Computed values

At the rev-vdW-DF2 level, solid C6H18Cl2NSbSi2 (SMILES C[Si](C)(C)[N]([Sb]([Cl])[Cl])[Si](C)(C)C) (molecular crystal, space group P-1, 4 formula units per primitive cell) shows a shortest intermolecular Sb-H contact of 3.34 Å.